First-principles data

With ωB97X-D3(BJ), we obtain for the reactant complex of the gas-phase ligand exchange Ti(CH3)Cl3 + AlH(CH3)2 → TiH(CH3)Cl2 + Al(CH3)2Cl (singlet) a bond order (Mayer) of the additional H···Al bonding interaction between the reactants of 0.14 and a q_Hirshfeld (first reactant fragment) of 0.00 e.

With r2SCAN+rVV10, we obtain for the reaction O-H* + ZnEt2 → O-ZnEt* + C2H6 (first ligand exchange) on GaAs(110) with Ga-OH and As-H surface groups, one on each top Ga and As atom (periodic surface cell, 1.35 nm²) a change in activation energy on including ZPE, with the adsorbed state as the initial state of -0.11 eV, a ΔE_ZPE of the TS with respect to the separated reactants of -0.07 eV, a zero-point vibrational contribution to ΔE_ads in the pre-reaction state of 0.04 eV and a zero-point energy correction to the reaction energy from the separated reactants to the separated products of 0.04 eV.

Calculations on vacancy-compensated Mg-doped Pca2₁ Hf0.5Zr0.5O2, Mg on 6.25% of cation sites and vacancies on 3.12% of O sites ((111)-oriented film, ε = -2% (biaxial), one Hf15Zr15Mg2O62 special quasirandom structure, monodomain, x1 along the long cell axis, x3 along P referenced to fluorite) with r2SCAN+rVV10 (remark: not checked against measurements) yield a piezoelectric stress coefficient e33 of -1.24 C/m2, a piezoelectric stress coefficient e31 of -0.35 C/m2, a piezoelectric stress coefficient e32 of -1.29 C/m2, a piezoelectric stress coefficient e15 of 0.02 C/m2 and a piezoelectric stress coefficient e24 of 0.75 C/m2.

Calculations on a surface O atom (bonded to Si, and to Si of the adsorbate; 0.1 Å above the adsorbate-free surface's top heavy atom) beside the adsorbed product of the step O-SiHCl2* + NH3 → O-SiHCl(NH2)* + HCl (earlier: SiHCl3 binds at O-H and loses Cl as HCl) on α-cristobalite SiO2(101) with 4.9 single silanols per nm² (coverage 0.61 per nm²) with HSE06 ΔSCF on r2SCAN+rVV10 geometries (remark: its lab check passed, but had no case like this; the product may have lower forms) yield an O 1s BE (vs. E_vac of the adsorbate-free surface, one-point calibration to experiment) of 538.21 eV and a binding energy offset of the oxygen 1s photoemission peak from the substrate's own peak of 0.26 eV.

Calculations on an F atom (in BF2; bonded to B) of reacted BF3 (split into BF2 (on Hf and O) and F (on Hf)) on clean (001) face of HfO2 in the monoclinic phase (adsorption density 0.95 nm⁻²) with r2SCAN+rVV10 (remark: the surface is metastable, as it has a lower form; other products may be lower) yield a d_F-B of 1.34 angstrom and a vertical offset Δz from the highest non-H atom of the pre-adsorption surface of 2.1 angstrom.

Calculations on tetragonal (P42/nmc) Hf0.5Zr0.5O2 with Sr on 3.12% of the cation sites and compensating vacancies on 1.56% of the O sites (clamped to the polar phase's (001) plane at -3% biaxial strain, in its own lowest orientation, one quasi-random Zr16Hf15SrO63 cell) with DFT (r2SCAN) (remark: the same calculation in r2SCAN+rVV10 missed its lab check; the tetragonal cell has distorted in this method) yield a ΔE relative to the polar Pca2_1 film of 13.2 meV per formula unit.

With HSE06-D3(BJ)//r2SCAN+rVV10, we obtain for the reaction O-H* + InMe2(dmp) → O-InMe2* + NMe2Pr (first ligand exchange; dmp = 3-dimethylaminopropyl) on hydroxylated bixbyite In2O3(111) with 3.4 bridging OH/nm² (periodic surface cell, 1.78 nm²) (remark: not checked against measurements; a bond of the adsorbed molecule has already changed) an E_ads before reaction (negative = bound) of -1.34 eV.

Calculations on an In atom (with a share of the trapped electrons; neighbours O at 2.14, 2.15, 2.18 and 2.32 Å; nearest metal Ga at 2.59 Å; 2.27 Å from the defect) at an O vacancy holding one H (charge -1; as H on metal; the missing O was bonded to 2 In, 1 Ga and 1 Zn; nearest metals Zn at 2.0 Å, Ga at 2.1 Å, In at 2.3 Å, In at 2.5 Å and In at 3.2 Å) in a-InGaZnO (In:Ga:Zn = 3:1:1) with LAK on r2SCAN geometries (remark: such values missed their lab check, which had only other elements; a learned potential made the glass; it may ionize in a larger cell; metals trap two of the electrons, and in HSE06 such forms are almost never as stable as charge +1) yield a quadrupole coupling constant C_Q of ¹¹⁵In of 353 MHz and an asymmetry parameter η of the electric field gradient tensor of 0.81.

Calculations on C substituting for As at the B core of a 90° Shockley partial in BAs (space group F-43m, no. 216) (Burgers vector 1/6⟨112⟩, line along ⟨110⟩, glide plane (111), core structure: glide set, with the double-period reconstruction, one defect per 13.5 Å of line) with DFT (r2SCAN) yield a shortest interatomic distance from C in the bulk crystal (charge state -1) of 1.72 angstrom and a Löwdin charge of C in the bulk, charge state -1 of -0.32 e.

Calculations on substitutional Be on the Al site (Be_Al) in wurtzite AlN (space group P63mc, no. 186) (charge -1, atom: Al with 4 N at 1.86 to 1.93 Å, 3.0 Å from the defect) with PBEsol ΔSCF on r2SCAN geometries (remark: such values missed their lab check, which had only other elements) yield an Al 2p core-level shift relative to the perfect crystal of -0.57 eV.

With RPBE ΔSCF on r2SCAN+rVV10 geometries, we obtain for an N atom (bonded to N and O, and to Cu of the surface) of intact adsorbed N2O on clean Cu(100) surface (adsorption density 0.99 nm⁻²) (remark: not checked against measurements; at best metastable, as a reacted form is lower) a core-level N 1s binding-energy shift (relative to N bonded to N and O in gaseous N2O, after adding the adsorbate-free surface's work function) of -8.04 eV.

With ωB97M-V//r2SCAN+rVV10, we obtain for the reaction P(SiH3)3(g) + Cl* → P(SiH3)2* + SiH3Cl(g) (exchange with a surface group; the two bonds swap partners) at a surface Ge atom on Cl/Ge(001)-(2×1) (periodic surface cell, 2.56 nm²) (remark: not checked against measurements) an activation energy from the adsorbed state of 0.57 eV, a relative energy of the transition state (zero = separated reactants) of 0.06 eV and a barrier for the back reaction of the adsorbed products of 0.84 eV.

With r2SCAN on r2SCAN+rVV10 geometries, we obtain for the 6-cation-layer rutile (P42/mnm) GeO2(110) slab in vacuum (2×1, bare, 2 Sc for Ge and 1 O vacancy per cell (36 Å²), dopants in the cation layer just beneath the outermost one) (remark: not checked against measurements) a solution energy (taking up bixbyite Sc2O3 and giving off rutile GeO2) of 1.277 eV per Sc and a doping-induced shift of the dopant-side vacuum level relative to the far-side vacuum level of -2.15 eV.

Calculations on a Zn atom (neighbours O at 1.95, 1.98, 1.98 and 2.13 Å; nearest metal Zn at 2.66 Å; 4.02 Å from the defect) at an O vacancy holding one H (charge 0; as H on metal; the missing O was bonded to 1 Ga and 3 Zn; nearest metals Zn at 1.9 Å, Zn at 2.1 Å, Ga at 2.1 Å, Zn at 3.0 Å and Ga at 3.3 Å) in amorphous gallium-zinc oxide (1:1 Ga:Zn) with DFT (r2SCAN) (remark: a learned potential made the glass; the structure isn't a minimum in HSE06; it may ionize in a larger cell; this form is never the stable one in HSE06) yield a s contribution to the local spin moment in the PAW sphere of 0.018 electrons, a p contribution to the atom's net spin in its projector augmented-wave (PAW) sphere of 0.009 electrons and a d-projected spin population within the atomic PAW sphere of 0.007 electrons.

With PBEsol on r2SCAN geometries, we obtain for substitutional Mo on the Nb site (Mo_Nb) in NbSi2 (space group P6222, no. 180) (chemical-potential range limited by precipitation of the pure elements or by vacancies forming spontaneously, without other compounds as competing phases) (remark: not checked against measurements) a solution energy of Mo under Nb-rich conditions, relative to bulk Mo of 0.36 eV and a solution energy of Mo under Si-rich conditions, relative to bulk Mo of -1.62 eV.

With transition-state theory with Eckart tunneling on PBE0-D3(BJ)//ωB97X-D3(BJ), we obtain for the gas-phase protolysis Ti(N(CH3)2)2Cl2 + HI → Ti(N(CH3)2)Cl2I + HN(CH3)2 (remark: the same calculation in ωB97M-V missed its lab check on rates; overstated, as the saddle lies below the reactants) a log10 of the high-pressure-limit rate constant (cm³ molecule⁻¹ s⁻¹) at 100 °C of -10.5, a log10 of the high-pressure-limit rate constant (cm³ molecule⁻¹ s⁻¹) at 200 °C of -11.1, a log10 of the high-pressure-limit rate constant (cm³ molecule⁻¹ s⁻¹) at 300 °C of -11.5 and a log10 of the high-pressure-limit rate constant (cm³ molecule⁻¹ s⁻¹) at 400 °C of -11.8.